DFT results

Crystal & Symmetry & Theory & Result \\
\hline
RaSrO2 & R-3m & r²SCAN & conduction-band effective mass parallel to the ab plane 0.50 mₑ; m_e* along c 0.58 mₑ \\
Hf2TeS6 & C2/m & r2SCAN+rVV10 & electron effective mass along the b axis 0.27 mₑ; m_e* along c 0.69 mₑ \\
K2SrThSe4 & P2/m & r2SCAN+rVV10 & electron effective mass along the b axis 0.53 mₑ; electron effective mass along [101] 0.69 mₑ; electron m* at 2° relative to [10−1] 3.4 mₑ \\
Eu3YV4O16 & C222 & r²SCAN & effective mass of electrons along the crystallographic a axis 19 mₑ \\
Tb2CrN4 & P2_1/m & r²SCAN & electron effective mass along the b axis 1.0 mₑ; conduction-band effective mass at 3° from the c axis 1.5 mₑ; conduction-band effective mass 3° off the bc-plane normal 4.5 mₑ \\
Cs2AgAuCl6 & I4/mmm & r2SCAN+rVV10 & conduction-band effective mass parallel to the ab plane 0.27 mₑ \\
CsSnSb & P63mc & r2SCAN+rVV10 & conduction-band effective mass parallel to the ab plane 0.13 mₑ; m_e* along c 0.18 mₑ \\
K2NdP5O15 & Cc & r²SCAN & conduction-band effective mass 10° off the bc-plane normal 0.53 mₑ; conduction-band effective mass normal to that direction 0.56 mₑ \\
K2AgAcF8 & P-1 & r²SCAN & conduction-band effective mass at 2° from the c axis 16 mₑ \\
FrSrAsO4 & P2_1/m & r²SCAN & electron m* at 13° relative to [101] 0.40 mₑ; conduction-band effective mass normal to that direction 0.42 mₑ \\
C12H16N3O2 & C2/c & r2SCAN+rVV10 & conduction-band effective mass 8° off the bc-plane normal 14 mₑ; electron effective mass along the b axis 16 mₑ; conduction-band effective mass at 8° from the c axis 36 mₑ \\
HgZnSe2 & P-4m2 & r2SCAN+rVV10 & conduction-band effective mass parallel to the ab plane 0.047 mₑ; m_e* along c 0.076 mₑ \\
moganite-type aluminum phosphate & - & r²SCAN & electron effective mass along a direction 11° from [100] 0.51 mₑ; conduction-band effective mass normal to that direction 0.52 mₑ \\
FeCrTeO6 & P42nm & r2SCAN+U & conduction-band effective mass parallel to the ab plane 2.0 mₑ; m_e* along c 6.9 mₑ \\
C12H2F8N2 & P2_1/c & r2SCAN+rVV10 & electron m* at 10° relative to [10−1] 1.0 mₑ; electron effective mass along the b axis 2.0 mₑ; electron m* at 23° relative to [101] 3.1 mₑ \\
Nd2Mn3Sb4S12 & P-1 & r²SCAN & electron effective mass along a direction 9° from [100] 0.45 mₑ; electron m* at 20° relative to [01−1] 0.69 mₑ; electron m* at 11° relative to [111] 0.91 mₑ \\
Al4Pu4O11 & Pm & r²SCAN & electron effective mass along the b axis 6.4 mₑ; conduction-band effective mass at 13° from the c axis 10 mₑ; conduction-band effective mass 13° off the bc-plane normal 12 mₑ \\
NpP2ClO8 & C2/m & r²SCAN & effective mass of electrons along the crystallographic a axis 8.1 mₑ; electron effective mass along the b axis 22 mₑ \\
Sn2Se3S & P-1 & r2SCAN+rVV10 & electron m* at 4° relative to [01−1] 0.30 mₑ; electron m* at 6° relative to [011] 0.34 mₑ; conduction-band effective mass 6° off the bc-plane normal 0.50 mₑ \\
RaLa2ZnS5 & I4/mcm & r2SCAN+rVV10 & conduction-band effective mass parallel to the ab plane 0.46 mₑ; m_e* along c 1.1 mₑ \\
SrYAgTe3 & Cmcm & r2SCAN+rVV10 & effective mass of electrons along the crystallographic a axis 0.33 mₑ; electron effective mass along the b axis 1.1 mₑ; m_e* along c 1.3 mₑ \\
Fr2CuMnS4 & Fddd & r2SCAN+rVV10 & electron effective mass along the b axis 0.71 mₑ; effective mass of electrons along the crystallographic a axis 1.5 mₑ; m_e* along c 1.9 mₑ \\
W2MoTe4Se2 & P3m1 & r2SCAN+rVV10 & conduction-band effective mass parallel to the ab plane 0.45 mₑ \\
TlInAl2Cl8 & R-3 & r2SCAN+rVV10 & conduction-band effective mass parallel to the ab plane 1.3 mₑ; m_e* along c 1.3 mₑ \\